First-principles data

| formula | space group | system | functional | result | experiment |
|---|---|---|---|---|---|
| C15 CaPd2 | Fd-3m | - | PBEsol with the coupling to phonons | Sommerfeld coefficient 6.08 mJ/(mol K²) | - |
| YP2O6F | I-42d | - | r2SCAN, of the electrons alone, at long wavelengths | refractive index 1.524; birefringence 0.017 | - |
| Zn7Sb2 | R-3m | - | r2SCAN+rVV10 | net magnetization 0.0 Bohr magnetons per atom | - |
| orthorhombic SnCaSiS4 | Pnma, no. 62 | gap: HSE06, wavelength: 589, thickness: 500 | an independent-particle absorption spectrum (r2SCAN, shifted to HSE06's gap) | theoretical absorption onset offset E_onset − Eg 0.19 eV; refractive index at a wavelength of 589 nm 2.52; birefringence Δn at 589 nm 0.043 | - |
| MoO3-II | P21/m, no. 11 | - | HSE | theoretical band gap Eg 3.3 eV | MoO3 (Pnma): band gap 2.9 eV (crystalline) |
| orthorhombic CaBN | Cmcm, no. 63 | - | GGA-PBEsol | electron-phonon-coupling-weighted log-average phonon energy 37.2 meV; defect-free London length λL 64 nm; coherence length ξ of the defect-free superconductor 1406 nm; product λ⟨ω²⟩ of EPC constant and mean square phonon frequency 946 meV² | - |
| cubic In3Na | Pm-3m, no. 221 | - | GGA-PBE | formation energy from the elements -0.1 eV per atom | - |
| hexagonal Al3HfScC4 | P63mc, no. 186 | - | r²SCAN | mean linear thermal expansion coefficient at 300 K within the full quasi-harmonic approximation (r2SCAN) 7.1 ppm/K; magnitude of negative relative to positive mode contributions to the thermal expansion coefficient at 300 K (r2SCAN) 0.0 % | - |
| hexagonal BaICl | P-62m, no. 189 | temperature: 300 | Boltzmann equation in PET-MAD, on a structure that the potential relaxed and DFT didn't | mean phonon thermal conductivity κph at 300 K from the Peierls-Boltzmann equation with a learned interatomic potential 0.87 W/(m K); largest principal value of the lattice thermal conductivity tensor at 300 K (machine learning interatomic potential, phonon BTE) 0.90 W/(m K); lattice contribution to the thermal conductivity at 300 K, minimized over direction (Boltzmann equation, ML interatomic potential) 0.85 W/(m K); ratio of κL along the most conductive direction to that along the least conductive at 300 K (Boltzmann transport, ML interatomic potential) 1.07; mean lattice contribution to the thermal conductivity at 300 K with all elements monoisotopic (Boltzmann equation, machine-learnt potential) 0.87 W/(m K); mean relative phonon linewidth at 300 K (BTE, machine-learning potential) 4.3 % | - |
| half-Heusler PdMgSb | F-43m, no. 216 | - | r2SCAN, for the best-conducting or the mean polarisation | energy of the lowest-lying plasmon mode for the most conducting or the mean polarization 2.12 eV | - |
| triclinic TaBiO4 | P-1, no. 2 | temperature: 300 | Boltzmann equation in r2SCAN | average lattice thermal conductivity at 300 K (r2SCAN) 2.12 W/(m K); lattice thermal conductivity along the least conductive direction at 300 K (BTE, r2SCAN) 1.80 W/(m K); κL anisotropy (max/min) at 300 K from the r²SCAN phonon BTE 1.39; r2SCAN average phonon linewidth-to-frequency ratio at 300 K 4.0 %; off-diagonal share of the lattice thermal conductivity at 300 K from r2SCAN Boltzmann transport 31 % | - |
| Lu2RhCl2 | P-3m1 | - | r2SCAN+rVV10 | charge-current spin polarization Pj (majority spin positive) -17 %; √⟨v_F²⟩ 3.52 10⁵ m/s; minimum plasma energy ħω_p over all directions 0.71 eV; ρλ figure of merit 30.5 10⁻¹⁶ Ω m²; minimum ρλ over the transport axes 21.4 10⁻¹⁶ Ω m²; worst-axis ρλ product 206.6 10⁻¹⁶ Ω m² | - |